* hydroxylated α-cristobalite SiO$_2$(101) (single silanols, 4.9 OH/nm²), band of the Si-O stretch of OH bonded to Si (mixed with the bend of OH bonded to Si; motion of the slab's own bonds; 5 modes per cell) at the reacting site before the step O-H* + SiH2I2 → O-SiH2I* + HI, lateral cell size 1.6 nm²: PBEsol (remark: not checked against measurements) IR intensity per cell from the dynamic dipole normal to the surface 300 km/mol